Computed values

CaP (P-62m), (10-11) surface, ending in half a plane of Ca over CaP, from the bulk band edges
functional: DFT-HSE06
conduction band minimum below the vacuum level: 1.92 eV